Calculated properties

TaVMoWO11 in R3m; DFT-LDA (remark: doubtful: it includes the strain energy of another functional's geometry); energy relative to the composition-weighted average of TaVMo2O11 and TaVW2O11 in their R3m forms: 0.419 meV/atom